Calculated properties

Calculations on CdAlSbS [R3m] with r2SCAN+SOC yield a mean electron effective mass of 0.16 m_e. With PBEsol+D3, we obtain for Cs₂HgTe₂ [Ibam] a mean electron effective mass of 0.23 m_e. With DFT (LDA), we obtain for Rb4ZnCdPbSn [Cm] (remark: doubtful: the gap is so narrow that the bands may be inverted) a mean electron effective mass of 0.30 m_e. With r2SCAN+D3(BJ), we obtain for an ultrathin sheet of HgGaTeI [P3m1] (3 layers) (remark: doubtful) a mean electron effective mass of 0.34 m_e.